Calculated properties

pristine AlN (10-10) facet, N atom (in C2H6N; bonded to 2 C, and to Al of the surface) of reacted SiH(NMe2)3 (split into C4H13N2Si (on Al and N) and C2H6N (on Al)), 1.08 nm⁻² coverage by r2SCAN on r2SCAN+rVV10 geometries (remark: other products may be lower) -> initial-state Bader charge of N (no core hole) -1.45 e, Bader charge of N with the core hole (hole charge included) -1.30 e, Bader electrons gained by the adsorbate upon core-hole creation (overestimates the charge transfer) 0.17
bare NiSi (010) substrate (Pnma axes, b < a, c), N atom (bonded to 2 C and Si, and to Si of the surface) of intact adsorbed SiMe3(NMe2), 0.89 nm⁻² coverage by r2SCAN on r2SCAN+rVV10 geometries (remark: the thin slab distorts; the surface is metastable, as it has a lower form) -> initial-state Bader charge of N (no core hole) -1.58 e, Bader charge of N with the core hole (hole charge included) -1.37 e, Bader electrons gained by the adsorbate upon core-hole creation (overestimates the charge transfer) 0.36
2H-moly disulfide, nitrogen–hydrogen complex (N<sub>S</sub>–H<sub>i</sub>), 2H polytype, at the measured lattice, charge 0, atom: N with 1 H at 1.02 Å and 3 Mo at 2.09 Å, part of the defect by r2SCAN meta-GGA -> ground-state partial charge on nitrogen from Bader analysis -1.30 e
am-InGaZnO<sub>4</sub> with a surface OH concentration of 6.9 per nm², N atom (in C6H17N2OZr; bonded to 2 C and Zr) of the adsorbed product of the step O-Zr(NEtMe)3* + H2O → O-Zr(NEtMe)2(OH)* + HNEtMe (earlier: Zr(NEtMe)4 binds at O-H and loses NEtMe as HNEtMe), 0.86 nm⁻² coverage by r2SCAN on r2SCAN+rVV10 geometries (remark: one small patch, and a learned potential made the glass; the surface is metastable, as it has a lower form; the product may have lower forms) -> initial-state Bader charge of N (no core hole) -1.29 e, Bader charge of N with the core hole (hole charge included) -1.22 e, Bader electrons gained by the adsorbate upon core-hole creation (overestimates the charge transfer) 0.23
Si<sub>3</sub>N<sub>4</sub> (amorphous, 4.3 NH<sub>2</sub> + 4.3 NH per nm²), surface N atom (bonded to 3 Si, and to O of the adsorbate; 1.5 Å below the adsorbate-free surface's top heavy atom) beside intact adsorbed O3, 0.86 nm⁻² coverage by r2SCAN on r2SCAN+rVV10 geometries (remark: one small patch, and a learned potential made the glass; the surface is metastable, as it has a lower form; at best metastable, as a reacted form is lower) -> initial-state Bader charge of N (no core hole) -1.36 e, Bader charge of N with the core hole (hole charge included) -1.11 e
wurtzite gallium mononitride (space group P6<sub>3</sub>mc, No. 186), aluminum–fluorine complex (Al<sub>Ga</sub>–F<sub>i</sub>), charge +1, atom: N with 1 F at 1.54 Å and 3 Ga at 1.96 to 2.02 Å, 1.5 Å from the defect by r2SCAN meta-GGA -> ground-state partial charge on nitrogen from Bader analysis -0.80 e
(101) face of alpha-cristobalite SiO<sub>2</sub> carrying 4.9 hydroxyls per square nanometre as single silanols, N atom (in C6H20HfN3O3Sn; bonded to 2 C, Sn and Hf) of the adsorbed product of the step Sn-O-H* + Hf(NMe2)4 → Sn-O-Hf(NMe2)3* + HNMe2 (earlier: SnCl4 binds at O-H and loses Cl as HCl, then H2O replaces the grafted group's Cl with OH, releasing HCl (three times)), 0.61 nm⁻² coverage by r2SCAN on r2SCAN+rVV10 geometries (remark: the product may have lower forms) -> initial-state Bader charge of N (no core hole) -1.29 e, Bader charge of N with the core hole (hole charge included) -1.21 e, Bader electrons gained by the adsorbate upon core-hole creation (overestimates the charge transfer) 0.11
bare C54-TiSi2(001), N atom (bonded to H and 2 Si) of intact adsorbed SiMe3(NHSiMe3), coverage 0.64 per nm² by r2SCAN on r2SCAN+rVV10 geometries (remark: the thin slab distorts; the surface is metastable, as it has a lower form; a bond of the surface opens) -> initial-state Bader charge of N (no core hole) -1.97 e